First-principles data

DFT (PBEsol) gives Ni3ZnB2 [C2/m] (r²SCAN geometry, b < c < a setting) a ratio λ/⟨σ⟩ of mean free path to direction-averaged conductivity (constant λ) of 14.4 ×10⁻¹⁶ Ω m².
ωB97M-V/SMD//B3LYP-D4 predicts that the third intermediate in the aqueous cleavage of the Si-O bond of SiF3-OSi(OH)3 (a cluster model of SiO2) by water (helped by H2PO4⁻) (3 further explicit waters, etchant at 1 mol/L, associative path; at this point: adduct) has a Wiberg bond order between the central Si and the leaving O of 0.39, a charge of the central Si in Knizia's intrinsic atomic orbital scheme of 2.03 e and an IAO atomic charge on the departing O atom of -0.87 e.
ωB97M-V/SMD//B3LYP-D4 predicts that the first transition state in the aqueous cleavage of the Si-C bond of SiF3-CH3 (a cluster model of a low-k organosilicate) by OH⁻ (no further explicit waters, etchant at 1 mol/L, associative path; at this point: Si-O forms) has a Wiberg bond order between the central Si and the leaving C of 0.84, a charge of the central Si in Knizia's intrinsic atomic orbital scheme of 2.01 e, an IAO atomic charge on the departing C atom of -0.96 e and a Wiberg bond index of the forming Si–O bond of 0.08.
r²SCAN on r²SCAN+rVV10 geometries predicts that La_Hf–V_O pair at the 180° (010) DW in polar o-phase HfO2 (Pca2_1) (tetragonal mode preserved across the wall, polar layers in registry, charge state +1, defect pair at (0, 0, 0) and (0.25, -0.25, -0.25) in the nonpolar parent cell, 3-fold coordinated O site, one pair per 53 Å² of wall, wall motion with O remaining inside its cation tetrahedron) (remark: not checked against measurements) has a domain-wall motion barrier without the defect, for the same wall area of 0.282 eV.
HSE06 hybrid DFT gives a tin–vacancy defect pair (Sn_In–v_Ga) in IGZO [P2/m] (Ga and Zn ordered in rows, charge -1, spin 1/2, on the In site with 6 O at a mean 2.19 Å, about C1 symmetry, nucleus: O with 2 Zn at 1.97 to 1.98 Å and 1 Ga at 2.14 Å, with the most spin) a net p-electron spin within the atom's projector augmented-wave sphere of 0.697 electrons.
optB88-vdW//rev-vdW-DF2 gives *AlFI2 → *AlI2 + *F on the Al/Rh-terminated RhAl(110) facet (remark: the same calculation in rev-vdW-DF2 missed its lab check; only an estimate, as no saddle converged) an energy of the activated complex relative to the reactant in the gas phase of -1.81 eV.
PBE0-D3(BJ)//ωB97X-D3(BJ) predicts that gaseous AlCl(NH2) (name: amidochloroaluminium) (remark: not checked against measurements) has a vertical ionization energy of 8.41 eV, an AIE of 7.38 eV, an electron affinity (vertical) of 1.18 eV, an adiabatic electron affinity of 1.59 eV and an anion VDE of 2.05 eV.
HSE06 hybrid DFT predicts that the C-for-Si substitution in the near-interface region of the SiO2/4H-SiC(1-100) stack (4H-SiC side of interface 1, depth 2.8 Å, site with 4 C neighbors) (remark: one site in one model; one charge is only metastable; not converged with the cell's size; this method missed its lab check) has a vertical transition level for charge -1 to -2 above the VBM of 4H-SiC of 3.85 eV, a structural relaxation energy after vertical charging, q = -1 to q = -2 of 0.49 eV, a vertical transition level for charge -2 to -1 above the VBM of 4H-SiC of 2.55 eV, a structural relaxation energy after vertical charging, q = -2 to q = -1 of 0.81 eV and a mass-weighted distortion ΔQ (-1/-2) of 1.4 amu^½ Å.
r²SCAN+rVV10 predicts that a cluster of 6 Al atoms on Ru(0001) precovered with 0.25 ML of O at hcp sites in a (2×2) pattern (most stable cluster geometry obtained, surface reaction not included) (remark: this method missed its lab check; a larger cell may hold a lower, longer shape; rests on an intact structure that is metastable against reacting with the surface; the slab's magnetism may be an artefact) has a cluster binding energy per atom vs. separated adatoms on the surface (positive = bound) of 0.17 eV, a detachment energy of one atom to an isolated adatom of 0.26 eV, a formation energy per atom relative to the bulk metal of -0.54 eV, an Eb = (E_slab + n E_atom − E_cluster/slab)/n of 4.28 eV, a reaction energy for dissociation into adsorbed fragments of 4 and 2 atoms of 0.47 eV and a reaction energy for dissociation into adsorbed fragments of 3 and 3 atoms of 0.44 eV.
r²SCAN + Boltzmann transport with electron-phonon scattering gives LaPt [Cmcm] (axes a < c < b) (remark: this method missed its lab check on Hall coefficients for a constant mean free path) an ordinary Hall effect (OHE) coefficient in a weak a-axis magnetic field at 295 K (negative for electrons) of -1.19 ×10⁻¹⁰ m³/C, a 295 K ordinary Hall coeff. (low field, B along b, − for electrons, + for holes) of -0.664 ×10⁻¹⁰ m³/C, a weak-field ordinary Hall constant at 295 K for a c-axis field (positive if hole-like) of -0.256 ×10⁻¹⁰ m³/C, a directional mean of the ordinary Hall coefficient for ωcτ ≪ 1 at 295 K (RH < 0 for electrons) of -0.704 ×10⁻¹⁰ m³/C and a 295 K Hall mobility calculated from directional means (phonon scattering only) of 3.8 cm² V⁻¹ s⁻¹.
rev-vdW-DF2 gives the band of the bend of OH bonded to Ga (the highest in wavenumber of 4 such; 2 modes per cell) on (010) facet of beta-phase Ga2O3 hydroxylated to 5.8 terminal and 5.8 bridging OH sites per nm² (1.4 nm² per periodic cell) (remark: such values missed their lab check in r2SCAN+rVV10) an ω_harm (intensity-weighted mean) of 1026 cm-1.
r2SCAN meta-GGA gives molybdenum [Im-3m] ((123)[11-1] shear loading, all other σij = 0) a τ_true(γ = 1.4%) of 1.88 GPa, a τ_true(γ = 3.5%) of 4.75 GPa, a τ_true(γ = 7%) of 9.17 GPa, a τ_true(γ = 10.5%) of 12.6 GPa, a τ_true(γ = 14%) of 15.1 GPa and a τ_true(γ = 17.5%) of 16.5 GPa.